DFT results

Calculations on Mo$_2$Co$_3$Pt (space group P$\bar{6}$m2, #187) with r²SCAN-L yield a theoretical VBM–CBM gap of 0.00 eV.